Simulation summary

amorphous In-Ga-Zn oxide (In:Ga:Zn = 2:1:1), O atom (bonded to 2 In, 1 Ga and 1 Zn; 2.78 Å from the defect) at an O vacancy with one H 2.3 Å away (charge -1; as H on metal; the missing O was bonded to 1 In and 2 Ga; the metals nearest to the vacant site are Ga at 1.7 Å, In at 1.7 Å, Ga at 2.2 Å, Zn at 3.2 Å and In at 3.2 Å); LAK on r2SCAN geometries (remark: such values missed their lab check; a learned potential made the glass; it may ionize in a larger cell; metals trap two of the electrons, and in HSE06 such forms are almost never as stable as charge +1); quadrupole coupling C_Q of ¹⁷O: -2.28 MHz
Si vacancy close to the interface between pseudomorphic Si and the underlying Si0.75Ge0.25(001), 2.0 Å into the Si from interface 1, at a site bonded to 4 Si; TASK (remark: one site in one model; a nearby site is lower; a lower state of another sort isn't counted; the same calculation in HSE06 missed its lab check); transition level above valence band of Si0.75Ge0.25 (0/-1): 0.42 eV; transition level above valence band of Si0.75Ge0.25 (-1/-2): 0.57 eV
isolated W adatom on 2 ML of pseudomorphic Ag on Ru(0001); r2SCAN+rVV10 (remark: not checked against measurements; the adatom is metastable, as it's lower once it enters or rearranges the surface; it may sink or react before it hops; a lower route may have been missed; the adatom is partly embedded, or the surface buckles under it; probably depends on the cell's size; the added element's arrangement is assumed); barrier for exchange with a surface atom: 0.602 eV
α-quartz SiO2 in P3221, Ge on Si's site next to Mg on Si's site, charge -1, spin 1/2, about C1 symmetry, nucleus: Ge with 4 O at 1.73 to 1.74 Å, part of the defect, 1.74 Å from the atom with the most spin; HSE (remark: HSE06, which gave the structure, may spread the hole too far; the isotropic part lacks core polarization); isotropic ⁷³Ge hyperfine coupling a: 17.1 MHz; axial ⁷³Ge hyperfine coupling b (A∥ = a + 2b): -0.34 MHz